Simulation summary

| crystal | system | functional | remark | result |
|---|---|---|---|---|
| the aqueous equilibrium [Co(H3SiO4)(H2O)5]⁺ ⇌ [Co(H3SiO4)(OH)(H2O)4] + H⁺ | ligand, in any protonation state: silicate | LC-ωPBE-D3(BJ)/SMD//B3LYP-D4 with no outer waters and a literature proton hydration energy | the same calculation in ωB97M-V/SMD missed its lab check; the method's mean absolute error on like measurements is 4.1 log units | −log K_a at 25 °C 11.4 |
| formation of the neutral complex [Co(C3H5NO2S)(H2O)3] from [Co(H2O)6]²⁺ and C3H5NO2S²⁻ with release of 3 H2O in aqueous solution | ligand, in any protonation state: L-cysteinate | PBE0-D3(BJ)/SMD//B3LYP-D4 with no outer waters | the same calculation in ωB97M-V/SMD missed its lab check; the method's mean absolute error on like measurements is 8.8 log units | decadic logarithm of the complexation constant at 25 °C 28.2 |